Calculated properties

hexagonal Si3N4(10-10) with a cubic LaS(100) overlayer by r2SCAN+rVV10 with HSE06 band edges (remark: this method failed a lab check: a barrier's change between two metals on one substrate) -> n-type SBH 3.17 eV, p-type SBH 2.62 eV
amorphous Al2Mg2O5 on monolayer MoTe2 by r2SCAN with hybrid band edges (remark: a learned potential made the glass; this method failed its lab check) -> conduction band offset (insulator relative to the semiconductor) 2.152 eV, valence band offset (semiconductor relative to the insulator) 3.067 eV
ScAu/Ge(111) interface by r2SCAN with HSE06 band edges (remark: this method failed its lab check) -> n-type SBH 0.19 eV, p-type SBH 0.47 eV
Pb(111)/zircon-type ZrSiO4(101) by r2SCAN+rVV10 with HSE06 band edges -> n-type SBH 2.66 eV
tetragonal SnO2(101) with a hexagonal Pd2Si(11-21) overlayer by r2SCAN+rVV10 with HSE06 band edges (remark: this method failed a lab check: a barrier's change between two metals on one substrate) -> n-type SBH 0.03 eV, p-type SBH 2.82 eV
YIn3/SiGe(100) interface by r2SCAN with HSE06 band edges (remark: this method failed its lab check) -> n-type SBH 0.38 eV, p-type SBH 0.65 eV
tetragonal Sr3SiO5(110) with a tetragonal Hf2Ge(112) overlayer by r2SCAN+rVV10 with HSE06 band edges (remark: this method failed a lab check: a barrier's change between two metals on one substrate) -> n-type SBH 1.89 eV, p-type SBH 3.73 eV
hexagonal LaBr3(10-11) with a cubic PaAs(100) overlayer by r2SCAN+rVV10 with HSE06 band edges (remark: this method failed a lab check: a barrier's change between two metals on one substrate) -> n-type SBH 0.71 eV, p-type SBH 3.69 eV
NiGa on AlGaAs2(110) by r2SCAN with HSE06 band edges (remark: this method failed a lab check: a barrier's change between two contacts on one III–V crystal; this method failed a lab check: a barrier's change between two nitrides or other such compounds on Si or Ge) -> n-type SBH 0.91 eV, p-type SBH 0.83 eV
monoclinic La2SiO5(100) with a cubic Ag(111) overlayer by r2SCAN+rVV10 with HSE06 band edges (remark: this method failed a lab check: a barrier's change between two metals on one substrate) -> n-type SBH 2.91 eV, p-type SBH 3.33 eV
Hf5Si3/Si(100) interface, with Mg segregated at the interface by r2SCAN with HSE06 band edges (remark: this method failed its lab check) -> n-type SBH 0.32 eV, p-type SBH 0.79 eV
LaIr2/6H-SiC(000-1) interface by r2SCAN with HSE06 band edges (remark: this method failed its lab check) -> n-type SBH 1.06 eV, p-type SBH 1.85 eV
rhombohedral NaLuS2(10-14) with a hexagonal MoN(10-10) overlayer by r2SCAN+rVV10 with HSE06 band edges (remark: this method failed a lab check: a barrier's change between two metals on one substrate) -> n-type SBH 0.84 eV, p-type SBH 2.41 eV
PtSi/Si(100) interface, with Ag segregated at the interface by r2SCAN with HSE06 band edges (remark: this method failed its lab check) -> n-type SBH 0.69 eV, p-type SBH 0.42 eV
cubic BaTe(100) with a cubic SmRh(100) overlayer by r2SCAN+rVV10 with HSE06 band edges (remark: this method failed a lab check: a barrier's change between two metals on one substrate; 4f levels left out) -> n-type SBH 0.47 eV, p-type SBH 1.57 eV
rhombohedral AlF3(11-20) with a hexagonal AuSn(10-10) overlayer by r2SCAN+rVV10 with HSE06 band edges (remark: this method failed a lab check: a barrier's change between two metals on one substrate) -> n-type SBH 1.50 eV, p-type SBH 9.25 eV
hexagonal WSe2(0001) with a tetragonal MnPt(001) overlayer by r2SCAN+rVV10 with HSE06 band edges (remark: this method failed a lab check: a barrier's change between two metals on one substrate) -> n-type SBH 0.65 eV, p-type SBH 0.77 eV
ScGa3 on ZnO(0001) by r2SCAN with HSE06 band edges (remark: this method failed its lab check) -> n-type SBH -0.67 eV, p-type SBH 3.17 eV
Re(0001)/X2 oxyorthosilicate-type Y2SiO5(−111) by r2SCAN+rVV10 with HSE06 band edges -> n-type SBH 3.00 eV
Ta2Si/Cd2SeTe(001) interface by r2SCAN with HSE06 band edges (remark: this method failed its lab check) -> n-type SBH -0.19 eV, p-type SBH 1.28 eV
monolayer WSSe (S side down) on As(0001) by r2SCAN+rVV10 with HSE06 band edges (remark: this method failed a lab check: a barrier's change between two contacts, against spectra) -> n-type SBH 0.352 eV, p-type SBH 1.578 eV
Ni2B/InGaAs2(001) interface by r2SCAN with HSE06 band edges (remark: this method failed its lab check) -> n-type SBH 0.08 eV, p-type SBH 0.44 eV
YNi/6H-SiC(0001) interface by r2SCAN with HSE06 band edges (remark: this method failed its lab check) -> n-type SBH 0.92 eV, p-type SBH 1.99 eV
NbZn3 on AlGaAs2(001) by r2SCAN with HSE06 band edges (remark: this method failed its lab check) -> n-type SBH 0.82 eV, p-type SBH 0.92 eV